{"compound": "TaNbS4", "space_group": "No. 164", "system": "1/1 SL", "method": "HSE06+D3(BJ)", "DOS near EF (about ±0.4 eV) [states/eV per atom]": 0.383, "G_VRH [GPa]": 49.63, "E_Hill [GPa]": 116.7, "C11 [GPa]": 202.5, "C12 [GPa]": 33.27, "C13 [GPa]": 12.88}
{"compound": "Sr3Pb3Sn2O2", "space_group": "No. 166", "system": "1/1 SL", "method": "r2SCAN", "DOS near EF (about ±0.4 eV) [states/eV per atom]": 0.264}
{"compound": "CdZn2BiSb", "space_group": "No. 156", "system": "3/3 SL", "method": "r²SCAN-L", "DOS near EF (about ±0.4 eV) [states/eV per atom]": 0.287}
{"compound": "Cu3In", "space_group": "Pm-3m", "method": "PBEsol", "DOS near EF (about ±0.4 eV) [states/eV per atom]": 0.291}
{"compound": "Ti3Nb", "space_group": "Pmmn", "method": "TASK", "DOS near EF (about ±0.4 eV) [states/eV per atom]": 1.124}
{"compound": "Mg2TaPd3", "space_group": "No. 123", "method": "LDA", "DOS near EF (about ±0.4 eV) [states/eV per atom]": 0.457}
{"compound": "niobium(II) sulfide", "space_group": "No. 187", "method": "LDA", "DOS near EF (about ±0.4 eV) [states/eV per atom]": 0.560}
{"compound": "MnCoZn2", "space_group": "No. 123", "method": "HSE06", "DOS near EF (about ±0.4 eV) [states/eV per atom]": 0.237, "spin polarization near EF [%]": -2.45, "maximum atom-resolved spin moment [μB]": 3.923}
{"compound": "D022 niobium trialuminide", "method": "r2SCAN", "DOS near EF (about ±0.4 eV) [states/eV per atom]": 0.163}
{"compound": "TiCo2AsP", "space_group": "No. 156", "system": "1/1 SL", "method": "r2SCAN", "remark": "doubtful: the average over energy may be far from the value at the Fermi level itself, and can even change the other way", "DOS near EF (about ±0.4 eV) [states/eV per atom]": 0.745}
{"compound": "MgLaNdCoCd", "space_group": "No. 47", "system": "1/1 SL", "method": "HSE06", "DOS near EF (about ±0.4 eV) [states/eV per atom]": 0.569, "spin polarization near EF [%]": 2.77, "maximum atom-resolved spin moment [μB]": 2.938}
{"compound": "ZrTiNb4Cd2", "space_group": "No. 47", "system": "2/2 SL", "method": "r²SCAN+D3(BJ)-ATM", "DOS near EF (about ±0.4 eV) [states/eV per atom]": 1.106}
{"compound": "HfScRu", "space_group": "No. 51", "system": "2/2 SL", "method": "r2SCAN", "DOS near EF (about ±0.4 eV) [states/eV per atom]": 0.736}
{"compound": "TiNb", "space_group": "P-3m1", "system": "4 + 4 superlattice", "method": "PBEsol", "DOS near EF (about ±0.4 eV) [states/eV per atom]": 1.367}
{"compound": "CoPdNi6Ge4", "space_group": "No. 99", "system": "1/1 SL", "method": "LDA", "DOS near EF (about ±0.4 eV) [states/eV per atom]": 0.480}
{"compound": "BaPdAgBi2", "space_group": "P4/nmm", "method": "PBEsol", "DOS near EF (about ±0.4 eV) [states/eV per atom]": 0.365}
{"compound": "Ir2Si", "space_group": "No. 62", "method": "LDA", "DOS near EF (about ±0.4 eV) [states/eV per atom]": 0.505}
{"compound": "CoPb2", "space_group": "No. 140", "method": "r2SCAN", "DOS near EF (about ±0.4 eV) [states/eV per atom]": 0.842}
{"compound": "Hf4ZrTiN2", "space_group": "Cmmm", "system": "2 + 2 superlattice", "method": "r2SCAN", "DOS near EF (about ±0.4 eV) [states/eV per atom]": 0.554}
{"compound": "Y3ZrRh4", "space_group": "No. 123", "method": "PBEsol", "DOS near EF (about ±0.4 eV) [states/eV per atom]": 0.564}
{"compound": "Ta2VMn", "space_group": "P4/mmm", "method": "mBEEF", "DOS near EF (about ±0.4 eV) [states/eV per atom]": 0.888}
{"compound": "BaCrNiAs2", "space_group": "No. 119", "method": "TM", "DOS near EF (about ±0.4 eV) [states/eV per atom]": 0.480, "spin polarization near EF [%]": 46.52, "maximum atom-resolved spin moment [μB]": 2.370}
{"compound": "Ba2Ga6SiGe", "space_group": "No. 38", "system": "1/1 SL", "method": "r2SCAN", "remark": "doubtful", "DOS near EF (about ±0.4 eV) [states/eV per atom]": 0.218}
{"compound": "Mn4Fe2AlGa", "space_group": "No. 47", "system": "2/2 SL", "method": "PBEsol", "DOS near EF (about ±0.4 eV) [states/eV per atom]": 0.900, "spin polarization near EF [%]": 11.54, "maximum atom-resolved spin moment [μB]": 1.901}
{"compound": "HfZrNi2Ge4", "space_group": "P4mm", "method": "HSE12", "DOS near EF (about ±0.4 eV) [states/eV per atom]": 0.368}
{"compound": "MoPdPt", "space_group": "No. 65", "system": "1/1 SL", "method": "WC", "DOS near EF (about ±0.4 eV) [states/eV per atom]": 0.768}
{"compound": "ZrNbAl", "space_group": "No. 129", "method": "PBEsol+SOC", "DOS near EF (about ±0.4 eV) [states/eV per atom]": 0.889}
{"compound": "NaPoS2", "space_group": "I41/amd", "method": "HSE06", "DOS near EF (about ±0.4 eV) [states/eV per atom]": 0.178}
{"compound": "Sc4Te2SeS", "space_group": "R3m", "system": "2 + 2 superlattice", "method": "PBEsol", "DOS near EF (about ±0.4 eV) [states/eV per atom]": 0.395}
{"compound": "La2FeRuAl6", "space_group": "P4/mmm", "system": "2 + 2 superlattice", "method": "PBEsol", "DOS near EF (about ±0.4 eV) [states/eV per atom]": 0.355}
{"compound": "CrRh5", "space_group": "P4/mmm", "method": "TASK", "DOS near EF (about ±0.4 eV) [states/eV per atom]": 1.131}
{"compound": "Co2HfSiGe", "space_group": "I4mm", "system": "3 + 3 superlattice", "method": "PBEsol", "DOS near EF (about ±0.4 eV) [states/eV per atom]": 0.617}